Computed values

CrVB2O6 (No. 148), temperature: 300; r²SCAN+U (remark: without scattering by spins); lattice thermal conductivity along the most conductive direction at 300 K (BTE, r2SCAN+U): 41.58 W/(m K); average κ_L at 300 K without isotope scattering (r2SCAN+U, phonon BTE): 40.18 W/(m K); lattice thermal conductivity along the a axis at 300 K from the Boltzmann transport equation with r2SCAN+U: 41.58 W/(m K); lattice contribution to the thermal conductivity along b at 300 K (Peierls–Boltzmann equation, r2SCAN with a Hubbard U correction): 41.58 W/(m K); lattice thermal conductivity along the c axis at 300 K (BTE, r2SCAN+U): 35.69 W/(m K)
Mo2CCl2 (No. 164); HSE06+D3; calculated smallest direct gap: 1.54 eV; calculated band gap in the presence of spin-orbit coupling: 1.31 eV; calculated density: 5.78 g/cm3; energy relative to competing phases: 189 meV/atom
BiRuTa (No. 216); r²SCAN+rVV10; mean atomic volume: 20 Å^3/atom
Al3Cu2Pr (No. 191); r2SCAN meta-GGA; ρ(300 K): 18 μΩ cm
HgAsP (No. 33); r²SCANh; calculated smallest direct gap: 1.49 eV; calculated band gap in the presence of spin-orbit coupling: 1.46 eV; calculated density: 6.75 g/cm3; energy relative to competing phases: 39 meV/atom
BeCr3N (No. 63); r2SCAN meta-GGA; magnetic moment per atom: 0.0 μ_B/atom
Co3Pt (Pm-3m), (111) surface; r2SCAN meta-GGA; work function Φ: 5.0 eV
Ba3Mg6Bi5Sb (P-3m1); HSE06 hybrid DFT; calculated band gap E_g: 1.2 eV